First-principles data

formula, space group, method, result
Ca2ZrVO6, C2/m, r2SCAN+U, electron density-of-states effective mass 2.5 mₑ; Nc at 300 K 1e+20 cm^-3; energy separation to the next conduction band of the same spin 0.13 eV; hole mass 10 mₑ; density of states effective mass of holes 18 mₑ; 300 K effective density of valence-band states NV 2e+21 cm^-3
CoK4O4, P42/nmc, r2SCAN+U, electron density-of-states effective mass 26 mₑ; Nc at 300 K 3.3e+21 cm^-3; energy separation to the next conduction band of the same spin 0.00 eV; hole mass 28 mₑ; density of states effective mass of holes 23 mₑ; 300 K effective density of valence-band states NV 2.8e+21 cm^-3
SnTlBrF2, P21/m, r2SCAN+rVV10, electron density-of-states effective mass 0.95 mₑ; Nc at 300 K 2.3e+19 cm^-3; E_CB2 − E_CB1 0.00 eV; hole mass 1.3 mₑ; density of states effective mass of holes 2.3 mₑ; 300 K effective density of valence-band states NV 8.9e+19 cm^-3
Pm3OSF5, Pm, r2SCAN meta-GGA, electron density-of-states effective mass 0.77 mₑ; Nc at 300 K 1.7e+19 cm^-3; E_CB2 − E_CB1 0.80 eV; hole mass 4.0 mₑ; density of states effective mass of holes 7.4 mₑ; 300 K effective density of valence-band states NV 5e+20 cm^-3
YGdH2I4, P-6m2, r2SCAN+rVV10, electron density-of-states effective mass 26 mₑ; Nc at 300 K 3.3e+21 cm^-3; energy separation to the next conduction band of the same spin 0.00 eV; hole mass 1.2 mₑ; density of states effective mass of holes 2.0 mₑ; 300 K effective density of valence-band states NV 6.9e+19 cm^-3
C2H8N2, P21/c, r2SCAN+rVV10, electron density-of-states effective mass 0.74 mₑ; Nc at 300 K 1.6e+19 cm^-3; E_CB2 − E_CB1 0.91 eV; hole mass 2.3 mₑ; density of states effective mass of holes 3.6 mₑ; 300 K effective density of valence-band states NV 1.7e+20 cm^-3
SnMg2S4, P4122, r2SCAN meta-GGA, electron density-of-states effective mass 0.99 mₑ; Nc at 300 K 2.5e+19 cm^-3; E_CB2 − E_CB1 0.00 eV; hole mass 1.6 mₑ; density of states effective mass of holes 5.0 mₑ; 300 K effective density of valence-band states NV 2.8e+20 cm^-3
Ra2OsO6H, Cm, r2SCAN meta-GGA, electron density-of-states effective mass 2.1 mₑ; Nc at 300 K 7.9e+19 cm^-3; energy separation to the next conduction band of the same spin 0.33 eV; hole mass 10 mₑ; density of states effective mass of holes 10 mₑ; 300 K effective density of valence-band states NV 7.9e+20 cm^-3
RbGa(SeO4)2, P-3, r2SCAN meta-GGA, electron density-of-states effective mass 0.60 mₑ; Nc at 300 K 1.2e+19 cm^-3; E_CB2 − E_CB1 1.25 eV; hole mass 3.8 mₑ; density of states effective mass of holes 5.9 mₑ; 300 K effective density of valence-band states NV 3.6e+20 cm^-3
Li6NI3, I4/m, r2SCAN meta-GGA, electron density-of-states effective mass 0.35 mₑ; Nc at 300 K 5.1e+18 cm^-3; E_CB2 − E_CB1 0.31 eV; hole mass 5.0 mₑ; density of states effective mass of holes 5.1 mₑ; 300 K effective density of valence-band states NV 2.9e+20 cm^-3
Eu2BaF8, C2/m, r2SCAN meta-GGA, electron density-of-states effective mass 35 mₑ; Nc at 300 K 5.2e+21 cm^-3; energy separation to the next conduction band of the same spin 3.73 eV; density of states effective mass of holes 33 mₑ; 300 K effective density of valence-band states NV 4.9e+21 cm^-3; energy separation to the next valence band of the same spin 0.00 eV
Ho2SrS4, Pnma, r2SCAN meta-GGA, electron density-of-states effective mass 0.59 mₑ; Nc at 300 K 1.1e+19 cm^-3; E_CB2 − E_CB1 0.29 eV; hole mass 0.97 mₑ; density of states effective mass of holes 1.4 mₑ; 300 K effective density of valence-band states NV 4.2e+19 cm^-3